Task: estimate the DFT (PBEsol) result for the CsCl-type NiAl Σ5(310)[001] STGB decorated with B interstitials (with 1.29 solute atoms per square nanometre) (remark: not checked against measurements).
Answer: segregation energy relative to the equivalent site in bulk NiAl (negative if bound), most stable site -3.53 eV